First-principles data

compound	case	theory	remark	Si-N bond distance [Å]	Si-C bond distance [Å]	height above the topmost non-hydrogen atom of the adsorbate-free surface [Å]
Ru(0001) with one fcc-bound H atom per top-layer Ru atom	Si atom (in a molecule with no bond to the surface; bonded to N and 3 C) of intact adsorbed SiMe3(NEt2), coverage 0.99 per nm²	r2SCAN+rVV10	at best metastable, as a reacted form is lower	1.74	1.87	4.9